Task: estimate the r²SCAN+rVV10 result for the rhombohedral Th3AsN3(11-20) surface (No. 160) (remark: a learned potential puts a cut that couldn't be used 0.26 J/m² lower).
Answer: ionisation potential from a semi-local functional 3.39 eV and E_vac − E_CBM (semilocal DFT) 2.15 eV

Task: estimate the r²SCAN+rVV10 result for the (01-12) surface of ilmenite-type ZnTiO3 (R-3).
Answer: ionisation potential from a semi-local functional 6.90 eV and E_vac − E_CBM (semilocal DFT) 3.42 eV

Q: What does r²SCAN+rVV10 give for the monoclinic MgTeO4(011) surface (No. 14)?
A: The ionisation potential from a semi-local functional is 8.28 eV and the E_vac − E_CBM (semilocal DFT) is 5.82 eV.

Task: estimate the r²SCAN+rVV10 result for the rhombohedral Al2Te3(0001) surface (No. 167) (atoms: as cut).
Answer: ionisation potential from a semi-local functional 4.81 eV and E_vac − E_CBM (semilocal DFT) 4.24 eV

Task: estimate the r²SCAN+rVV10 result for the orthorhombic SrCaPb(010) surface (No. 62) (atoms: as cut, against: Si).
Answer: ionisation potential from a semi-local functional 3.50 eV and E_vac − E_CBM (semilocal DFT) 2.98 eV

Task: estimate the r²SCAN+rVV10 result for the trigonal CaMg2As2(11-20) surface (No. 164).
Answer: ionisation potential from a semi-local functional 4.45 eV and E_vac − E_CBM (semilocal DFT) 2.90 eV

Task: estimate the r²SCAN+rVV10 result for the trigonal MgZn2As2(11-20) surface (No. 164) (atoms: as cut).
Answer: ionisation potential from a semi-local functional 4.19 eV and E_vac − E_CBM (semilocal DFT) 3.63 eV

Q: What does r2SCAN give for the orthorhombic MgGa2SiN4(100) surface (No. 31) (remark: from the mean of two faces 1.0 eV apart)?
A: The ionisation potential from a semi-local functional is 6.17 eV and the E_vac − E_CBM (semilocal DFT) is 2.58 eV.